α-cristobalite SiO2(101) with 4.9 single silanols per nm², band of the C-H stretch of CH bonded to two C and Hf (4 modes per cell) at the reacting site after the step O-H* + Hf(MeCp)2Me(OMe) → O-Hf(MeCp)Me(OMe)* + MeCpH, 1.6 nm² cell / GGA-PBEsol (remark: the product may have lower forms) / average length of the stretching bonds: 1.092 Å
shorted wurtzite-Al0.67Sc0.33N (0001) capacitor with Mo(110) as the lower and W(110) as the upper electrode, 8 cation planes thick, ordered alloy with zigzag chains of the rarer cation, bcc Mo and bcc W strained to fit the film, abrupt single-domain model, polarized away from the top interface, planes counted from the interface that the polarization points away from / r2SCAN+rVV10 (remark: not checked against measurements) / layer-resolved density of states at EF for cation layer 7: 0.012 per eV per cation / layer-resolved density of states at EF for cation layer 8: 0.053 per eV per cation
the reaction Hf(NH2)CpCl3* → HfCp(NH)Cl3* + H* on Hf/N-terminated HfN(100) / rev-vdW-DF2 (remark: this method missed its lab check) / barrier height from the adsorbed reactant to the transition state: 1.00 eV
monoclinic HfO2 (space group P21/c), C on O's site next to Sn on Hf's site, in its lowest form at each charge / HSE (remark: not checked against measurements) / CTL (+4/+2) referenced to the valence band edge, cell volume changed hydrostatically by -1.5%: 2.448 eV / CTL (+4/+2) referenced to the valence band edge, cell volume changed hydrostatically by +1.5%: 2.567 eV / CTL (+4/+2) referenced to the valence band edge, -2% in-plane biaxial strain on (001): 2.534 eV / CTL (+4/+2) referenced to the valence band edge, +2% in-plane biaxial strain on (001): 2.564 eV / (+4/+2) charge transition level above the VBM at -1% strain under uniaxial stress along [100]: 2.486 eV / (+4/+2) charge transition level above the VBM at +1% strain under uniaxial stress along [100]: 2.516 eV
MgF2 (110), reaction Mg* + 2 F* + 2 HI(g) → Mg vacancy + MgI2(g) + 2 HF(g) at a top Mg atom (originally bonded to 5 F), 1.58 nm² supercell / rev-vdW-DF2//r2SCAN+rVV10 (remark: r2SCAN+rVV10 missed its lab check on which materials etch) / overall reaction energy, normalised to the number of atoms removed: 5.06 eV
3C-GaP, Ni_Ga, net magnetization 3 μB (q = 0), 2 μB (q = -1) / DD-r2SCAN (remark: such values missed their lab check) / vertical emission energy for radiative capture of an electron by the defect in charge state 0: 1.70 eV / vertical excitation energy from the defect level to the CBM, initial charge state -1: 2.03 eV / Eem^vert (h⁺ capture, initial q = -1): 0.32 eV / vertical photoionization energy for hole emission from charge state 0: 0.66 eV
amorphous In-Ga-Zn oxide (In:Ga:Zn = 3:2:1), O atom (bonded to 1 In, 1 Ga and 1 Zn; to 1 In, 1 Ga and 2 Zn without the defect; 3.30 Å from the defect) at an O vacancy with one H 2.4 Å away (charge -1; as H on metal; the missing O was bonded to 1 In, 1 Ga and 2 Zn; the metals nearest to the vacant site are In at 1.7 Å, In at 1.9 Å, Ga at 2.5 Å, In at 2.5 Å and In at 3.4 Å) / r²SCAN (remark: not checked against measurements; a learned potential made the glass; it may ionize in a larger cell; metals trap two of the electrons, and in HSE06 such forms are almost never as stable as charge +1; without the cell's charged background, about 0.2 eV higher per unit of positive charge; with the core hole its sign may differ) / initial-state O 1s core-level shift (CLS) from the mean O binding energy in the defect-free film: 0.12 eV / initial-state O 1s core-level binding energy shift relative to the same atom in the defect-free structure: -0.42 eV
a-GaZnO (Ga:Zn = 1:5), O atom (bonded to 4 Zn at 1.92 to 2.00 Å) (the lower in coupling of 2 such), defect-free, melt-quenched sample 7 / LAK on r2SCAN geometries (remark: such values missed their lab check; a learned potential made the glass; the sign means little, as η is near 1) / ¹⁷O quadrupolar coupling constant C_Q: 2.03 MHz